Calculated properties

| Formula | System | Theory | Remark | Quadrupole coupling C_Q of ¹⁷O [MHz] |
|---|---|---|---|---|
| a-InGaZnO₄ at a low density of 4.75 g/cm³ | O atom (bonded to 1 In and 2 Zn; 3.32 Å from the defect) at interstitial H (charge -1; as H on metal; nearest metals In at 1.7 Å, Zn at 3.2 Å, Ga at 3.4 Å, Ga at 3.7 Å and Zn at 3.8 Å) | LAK on r²SCAN geometries | such values missed their lab check; a learned potential made the glass; usually not the lowest form at this charge | 3.89 |